HSE run on rhombohedral Fr2HCl(11-20) surface (space group R-3m), 14.2 Å film finished: ionization potential = 4.03 eV
DFT-LDA run on tetragonal Ti2Ag3(110) surface (space group P4/nmm), 9.4 Å film finished: density of electronic states g(E) within roughly 0.2 eV on either side of the Fermi level = 0.927 states/eV per atom, electron spin polarization in an energy window around EF = 10.39 %, highest spin moment of any atom = 0.744 μB
r²SCAN+D3(BJ) run on tetragonal MnRuSe2 (space group P-4m2) (remark: doubtful) finished: density of electronic states g(E) within roughly 0.2 eV on either side of the Fermi level = 0.457 states/eV per atom, mean Fermi velocity ⟨vF⟩ = 3.978 10⁵ m/s, electron spin polarization in an energy window around EF = 20.98 %, highest spin moment of any atom = 3.411 μB
HSE run on YZrCu4Si4 (space group P4/mmm) finished: density of electronic states g(E) within roughly 0.4 eV on either side of the Fermi level = 0.180 states/eV per atom
mBEEF run on tetragonal BaPdN (space group P4_2/mmc), neutral point defect V_N, 24-atom cell, from the pure elements (remark: doubtful: it includes the strain energy of another functional's geometry) finished: defect formation enthalpy ΔHf = 1.66 eV
DFT-LDA run on tetragonal Mg12RhIn3 (space group P4/mmm) (remark: doubtful: it includes the strain energy of another functional's geometry) finished: E_f = -0.13 eV/atom
MACE-MPA-0 (machine-learned potential) run on trigonal Zr6CN2 (space group P-31m), neutral point defect C_i, 27-atom cell, from the pure elements finished: defect formation enthalpy ΔHf = -1.44 eV
r²SCAN run on tetragonal HfMoSi4(110) surface (space group P4/mmm), 4.5 Å film finished: mean NN distance = 2.552 angstrom, slab thickness between the outermost nuclei = 2.241 angstrom, closest atom–atom distance = 2.511 angstrom
r²SCAN run on Ni5In3Sn2 (space group Cmcm), (010) surface, 12.7 Å film finished: surface energy per unit area = 1.29 J/m²
r²SCAN run on GaNbO4 (space group P2/c), (001) surface, 9.9 Å film finished: calculated band gap Eg = 3.05 eV
HSE run on RhZn (space group Pm-3m), (110) surface, 10.5 Å film finished: calculated band gap Eg = 0.00 eV
HSE run on CsCl-type CaPd(110) surface (space group Pm-3m), 7.4 Å film finished: calculated band gap Eg = 0.00 eV
GGA-PBEsol run on B2 VRu, point defect Si_V, 1 in 16 finished: density of electronic states g(E) within roughly 0.4 eV on either side of the Fermi level = 1.383 states/eV per atom
PET-MAD-S 1.6 (machine-learned potential) run on tetragonal Ti2PdZn (space group I4/mmm) finished: volume per atom = 15.3 Å³ per atom
r²SCAN run on Zr2Ag2Si3Ge (space group P-4m2) finished: calculated band gap Eg = 0.00 eV
HISS+SOC run on tetragonal InGa4Sb5 (space group I-4) finished: calculated band gap Eg = 0.66 eV